{"compound": "methylated a-SiO2 (SiOCH model) with 2.8 Si-CH3 and 1.4 OH per nm²", "system": "full inhibitor layer of pivalic acid (bound by tBuCOOH + OH* → C5H9O2* + H2O), surface cell area 1.45 nm², 0.7 molecules nm⁻²", "method": "r2SCAN+rVV10", "remark": "another form might fill its gaps; one patch of a glass that a learned potential made; the slab may have a lower form; this layer may not form", "mean interatomic distance of the O-Si bonds to the surface [Å]": 1.66, "mean Bader charge of the largest adsorbed fragment of a molecule [e]": -0.84, "change in surface dipole moment per simulation cell from the uninhibited surface (positive when its positive end faces outward) [e Å]": 0.30}